When a sheet of Zr2SSe3 (Cm) (1 layer) is calculated with LDA, the conduction-band effective mass is 0.37 m₀.